DFT results

1. WCl5 on trimethylsilylated α-cristobalite SiO2(101) (2.4 OSiMe3 and 2.4 OH per nm²), molecular adsorption, coverage 0.61 nm⁻²: r²SCAN+rVV10 (remark: distant slab atoms move, so it may depend on the cell's size; one of several forms of this termination) min. d(W–O), adsorbate W to surface O 2.27 Å, d_min(H···Cl) for O-H···Cl hydrogen bonds donated by the surface 2.40 Å, largest Δd(W-Cl) on adsorption 0.042 Å
2. Pt2NiGe (space group #69), relaxed using the r2SCAN functional, a the shortest axis and c the longest: PBEsol + Boltzmann transport with a constant relaxation time (remark: the same calculation in r2SCAN missed its lab check on Hall coefficients for a constant mean free path; the mean Hall coefficient's sign depends on the scattering that is assumed) initial slope dρ_H/dB of the ordinary Hall resistivity for B ∥ a at 295 K (negative if electron-like) 6.88 ×10⁻¹⁰ m³/C, ordinary Hall coefficient R_0 at 295 K in a weak field parallel to b (negative for electron-like carriers) 0.157 ×10⁻¹⁰ m³/C, ordinary weak-field Hall coefficient at 295 K with the field along the c axis (negative for electron-like carriers) -12.2 ×10⁻¹⁰ m³/C, directional mean of the ordinary Hall coefficient for ω_cτ ≪ 1 at 295 K (R_H < 0 for electrons) -1.71 ×10⁻¹⁰ m³/C
3. gaseous ZrCl(OH)3, name: chlorotrihydroxozirconium: ωB97M-V//ωB97X-D3(BJ) (remark: not checked against measurements; the ion is at best metastable) anion vertical detachment energy 1.47 eV
4. gaseous MoCp2H⁺, triplet, cation of: bis(cyclopentadienyl)hydridomolybdenum: ωB97M-V//ωB97X-D3(BJ) (remark: the singlet is spin-contaminated, so the true gap is probably about twice this) relative electronic energy of the singlet (triplet = 0) 0.32 eV
5. amorphous phase of In-Ga-Zn-O with 3:1:2 cation stoichiometry, O atom (of a hydroxyl; neighbours Zn at 2.02 Å (which has 4 O), In at 2.13 Å (5 O), In at 2.38 Å (5 O); H at 0.970 Å; 0.97 Å from the defect) at interstitial H (charge +1; as a hydroxyl; nearest metals Zn at 2.5 Å, In at 2.5 Å, Zn at 2.7 Å, In at 2.8 Å and Ga at 3.5 Å): r²SCAN ΔSCF (remark: a learned potential made the glass; includes a lasting rearrangement of the glass; without the cell's charged background, about 0.2 eV higher per unit of positive charge) E_B(O 1s) − ⟨E_B(O 1s, defect-free film)⟩ 2.06 eV
6. elementary step Al(CH3)Cl* → AlCl* + CH3* on Al-terminated γ-phase TiAl(110): harmonic transition-state theory on RPBE//rev-vdW-DF2 log10 of the forward rate constant in s⁻¹ at 200 °C 7.7, log10 of the forward rate constant in s⁻¹ at 300 °C 8.5, log10 of the forward rate constant in s⁻¹ at 400 °C 9.0, log10 of the backward rate constant in site⁻¹ s⁻¹ at 300 °C and unit coverages 10.4
7. loss of GeH3 from Hf(GeH3)Cl3 to give HfCl3 in the gas phase: ωB97M-V//ωB97X-D3(BJ) (remark: not checked against measurements) bond dissociation energy at 0 K 2.62 eV
8. bare (0001) surface of α-Al2O3, ordered monolayer of the thiol C12H26S (R-SH → RS* + H*, R = dodecyl, H* on a surface anion), areal density 5.11 nm⁻², 1-molecule supercell: r²SCAN+rVV10 on rev-vdW-DF2 geometries (remark: not checked against measurements) grafting energy per molecule from the vapour onto the ungrafted surface (favourable when negative) -2.41 eV
9. SiH2CH3* → SiHCH3* + H* on the Si-terminated CoSi2(111) surface: r²SCAN+rVV10//rev-vdW-DF2 (remark: the same calculation in rev-vdW-DF2 missed its lab check; the top lies below the separated reactants or products) activation energy from the adsorbed reactant -0.01 eV
10. [Ni(OH)3(H2O)3] dissolved in water, octahedral, S = 1/2: B3LYP-D4/C-PCM with no outer waters highest harmonic frequency 3825 1/cm
11. 2H-MoS2 (space group #194), substitutional yttrium on the molybdenum site (YMo), μ_i = μ_i(pure element) for every species: r²SCAN+rVV10 with HSE06 band edges (remark: not checked against measurements) formation energy for E_F in the middle of the band gap 0.27 eV, ground-state defect charge for E_F − E_V = E_g/2 -1 e
12. Si–N bond cleavage in the silicon nitride cluster model SiF3-N(SiH3)2 by HF with acetic acid in aqueous solution, extra explicit H2O: 3, etchant: 1 mol/L, preassociated, mechanism: associative: PBE0-D3(BJ)/SMD//B3LYP-D4 (remark: this method missed its lab check; ωB97M-V's Si-N barriers are far below those from measured etch rates) Gibbs free energy of activation ΔG‡ at 25 °C for the greatest climb from the reactants or any previously reached minimum (whether or not on the path) 34.1 kJ/mol, common logarithm of the transition-state theory (TST) rate per bond per second with 1 molar pre-associated etchant at 25 °C 6.8